Simulation summary

Compound  System  Method  Remark  Result
breaking of the Si-O bond in a cluster model of SiO₂, Si(OH)₃-OSiH₃, on reaction with OH⁻ in the aqueous phase  1 further explicit water, etchant at 1 mol/L, associative path  DLPNO-CCSD(T)/CBS//B3LYP-D4 plus ωB97M-V/SMD solvation  this method missed its lab check; the change with temperature is unreliable; with so few waters the separated reactants lie too high, so the etchant seems too reactive  log10 of the Eyring rate per bond in s⁻¹ (80 °C, 1 mol/L of etchant) 5.0
reaction of the F⁻ anion with MoO₂(OH)–OMoO₂OH (model compound for MoO₃) that cleaves the Mo–O linkage in water  microsolvated by 3 extra waters, 1 mol/L etchant, metal binds the entering ligand first  ωB97M-V/C-PCM//B3LYP-D4  this method missed its lab check; the change with temperature is unreliable; the vibrations don't confirm a saddle; the metal has fewer neighbors than in many solids, so may react far more easily than its film; the metal may hold too few waters; ωB97M-V's barriers on metals are below measured ones; forms with a further bridge, which can be much lower, were left out  log10 of the Eyring rate per bond in s⁻¹ (80 °C, 1 mol/L of etchant) 7.3
the aqueous cleavage of the Sn-O bond of Sn(CH3)(OH)2-OSn(OH)2CH3 (a cluster model of a tin-oxo resist) by H3PO4  3 further explicit waters, etchant at 1 mol/L, a path on which the metal first binds the new group  PBE0-D3(BJ)/SMD//B3LYP-D4  this method missed its lab check; the change with temperature is unreliable; the metal has fewer neighbors than in many solids, so may react far more easily than its film; the metal may hold too few waters; ωB97M-V's barriers on metals are below measured ones; forms with a further bridge, which can be much lower, were left out  log10 of the Eyring rate per bond in s⁻¹ (80 °C, 1 mol/L of etchant) 8.9; log10 of the Eyring rate per bond in s⁻¹ (160 °C, 1 mol/L of etchant) 9.3
Si–N bond-breaking reaction between H₃PO₄ and Si(NH₂)₃-NHSi(NH₂)₃ (silicon nitride in the cluster approximation) under aqueous conditions  1 M etchant, 3 more waters treated explicitly, associative channel  r2SCAN-D4/SMD//B3LYP-D4  this method missed its lab check; the change with temperature is unreliable; probably overstates the barrier, as another protonated group would leave first; ωB97M-V's Si-N barriers are far below those from measured etch rates  log10 of the Eyring rate per bond in s⁻¹ (80 °C, 1 mol/L of etchant) 8.8; log10 of the Eyring rate per bond in s⁻¹ (160 °C, 1 mol/L of etchant) 9.6
Ge-Ge bond cleavage by F⁻ in the germanium cluster model GeH₂(OH)-GeH₃ in water  1 M etchant, 3 more waters treated explicitly, associative channel  r2SCAN-D4/SMD//B3LYP-D4  this method missed its lab check; the change with temperature is unreliable; ωB97M-V's barriers for Ge and SiGe are far above those from measured etch rates  log10 of the Eyring rate per bond in s⁻¹ (80 °C, 1 mol/L of etchant) -5.0
aqueous cleavage of the Sb-O bond of Sb(OH)2-OSb(OH)2 (a cluster model of the native oxide of a III-V compound of Sb) by HCl  3 extra explicit H2O, [preassociated etchant] = 1 M, associative mechanism  LC-ωPBE-D3(BJ)/SMD//B3LYP-D4  this method missed its lab check; the change with temperature is unreliable  log10 of the Eyring rate per bond in s⁻¹ (80 °C, 1 mol/L of preassociated etchant) 8.9
cleavage of the Ge-H bond in GeH₃-H by aqueous F⁻  explicit solvation by 3 extra waters, 1 molar etchant, direct channel, not via an adduct  DLPNO-CCSD(T)/CBS//B3LYP-D4 plus ωB97M-V/SMD solvation  this method missed its lab check; the change with temperature is unreliable; ωB97M-V's barriers for Ge and SiGe are far above those from measured etch rates  log10 of the Eyring rate per bond in s⁻¹ (80 °C, 1 mol/L of etchant) -15.8
Ge–H oxidation in GeH(SiH₃)F–H (SiGe cluster model) by H₂O₂(aq)  stepwise oxidative pathway, 1 M etchant, 3 added explicit waters  ωB97M-V/C-PCM//B3LYP-D4  this method missed its lab check; the change with temperature is unreliable; probably too high, as this functional overestimates saddles with a long O-O bond; ωB97M-V's barriers for Ge and SiGe are far above those from measured etch rates  log10 of the Eyring rate per bond in s⁻¹ (80 °C, 1 mol/L of etchant) -9.5
aqueous In-O scission with H₃PO₄ as the etching species (In(OH)F(H₂O)-OIn(OH)₂(H₂O) cluster for In₂O₃)  microsolvated by 3 extra waters, 1 mol/L etchant, metal binds the entering ligand first  LC-ωPBE-D3(BJ)/SMD//B3LYP-D4  this method missed its lab check; the change with temperature is unreliable; the metal has fewer neighbors than in many solids, so may react far more easily than its film; the metal may hold too few waters; ωB97M-V's barriers on metals are below measured ones; forms with a further bridge, which can be much lower, were left out  log10 of the Eyring rate per bond in s⁻¹ (80 °C, 1 mol/L of etchant) 6.3; log10 of the Eyring rate per bond in s⁻¹ (160 °C, 1 mol/L of etchant) 7.4
the aqueous cleavage of the Ge-H bond of Ge(GeH3)2F-H (a cluster model of germanium) by F⁻  3 further explicit waters, etchant at 1 mol/L, associative path  PBE0-D3(BJ)/SMD//B3LYP-D4  this method missed its lab check; the change with temperature is unreliable; ωB97M-V's barriers for Ge and SiGe are far above those from measured etch rates  log10 of the Eyring rate per bond in s⁻¹ (80 °C, 1 mol/L of etchant) -11.1
silicon–carbon bond scission by the OH⁻ ion in water for SiC or SiCO modeled as the cluster Si(CH₂SiH₃)₂(OH)-CH₂SiH₃  1 M etchant, 3 more waters treated explicitly, associative channel  r2SCAN-D4/SMD//B3LYP-D4  this method missed its lab check; the change with temperature is unreliable  log10 of the Eyring rate per bond in s⁻¹ (80 °C, 1 mol/L of etchant) -6.0
aqueous cleavage of the Si-O bond of Si(OH)3-OSO2OH (a cluster model of SiO2 in sulfuric acid) by OH⁻  1 M etchant, 3 more waters treated explicitly, associative channel  ωB97M-V/C-PCM//B3LYP-D4  this method missed its lab check; the change with temperature is unreliable  log10 of the Eyring rate per bond in s⁻¹ (80 °C, 1 mol/L of etchant) 5.2
aqueous cleavage of the Si-O bond of Si(OH)-O at a corner of the prism Si6O9, on the edge between its two triangles, whose other corners bear H (a cluster model of SiO2) by HF with H3O⁺  3 extra explicit H2O, [preassociated etchant] = 1 M, associative mechanism  ωB97M-V/C-PCM//B3LYP-D4  this method missed its lab check; the change with temperature is unreliable  log10 of the Eyring rate per bond in s⁻¹ (80 °C, 1 mol/L of preassociated etchant) 0.1
rupture of the Si–N linkage of Si(OH)F₂–NHSiH₃ (a molecular model of silicon nitride) by HF and H₃O⁺ acting together in water  3 extra explicit H2O, [preassociated etchant] = 1 M, associative mechanism  r2SCAN-D4/SMD//B3LYP-D4  this method missed its lab check; the change with temperature is unreliable; ωB97M-V's Si-N barriers are far below those from measured etch rates  log10 of the Eyring rate per bond in s⁻¹ (80 °C, 1 mol/L of preassociated etchant) 4.6
HF₂⁻ attack on Si(GeH₃)₂F–H (molecular model of SiGe) in water with rupture of the Si–H bond  1 M etchant, 3 more waters treated explicitly, associative channel  r2SCAN-D4/SMD//B3LYP-D4  this method missed its lab check; the change with temperature is unreliable; B3LYP-D4 and ωB97M-V disagree, so the saddle may be misplaced  log10 of the Eyring rate per bond in s⁻¹ (80 °C, 1 mol/L of etchant) 4.9
aqueous cleavage of the Si-H bond of Si(NH2)3-H (a cluster model of hydrogen-rich nitride or polysilazane) by OH⁻  1 M etchant, 3 more waters treated explicitly, associative channel  ωB97M-V/C-PCM//B3LYP-D4  this method missed its lab check; the change with temperature is unreliable  log10 of the Eyring rate per bond in s⁻¹ (80 °C, 1 mol/L of etchant) 1.4